[PET-OMat-S (machine-learned potential)] orthorhombic ordered Ta0.25Nb0.75O2 (Cmmm, no. 65): volume per atom = 12.2 A^3/atom
[r2SCAN meta-GGA] hexagonal ScCd2InO5 (P63/mmc, no. 194): unit cell dimension a = 3.517 Å, c-axis lattice parameter = 24.35 Å, ρ = 5.915 g/cc, mean nearest-neighbor separation = 2.154 Å
[MACE-MPA-0 (machine-learned potential)] TiSiN2O (Cc), +2.4% biaxial strain in the (010) plane: elastic strain energy = -5.093 meV atom⁻¹, mean in-plane stress σ_∥ (positive = tensile) = 3.938 GPa
[r2SCAN+rVV10] trigonal SnSSe (P3m1, no. 156): bulk modulus B = 34 GPa
[PW91] monoclinic Cs4SnTeS3 (Cc, no. 9) (remark: doubtful: it includes the strain energy of another functional's geometry): enthalpy of formation = -0.96 eV per atom
[DFT (PBE)] tetragonal CsPbI3 (P4/mbm, no. 127), -2% biaxial strain parallel to (001): hole effective mass m_h* harmonically averaged over directions = 0.245 m_0, elastic strain energy = 3.711 meV atom⁻¹, mean in-plane stress σ_∥ (positive = tensile) = -0.602 GPa
[vdW-DF-cx] TaTiN2 (Imm2): enthalpy of formation = -1.52 eV per atom
[PBE0@PBE] rhombohedral LiPNF (R3m, no. 160), at the lattice parameters of LiAsNF: calculated energy band gap = 2.55 eV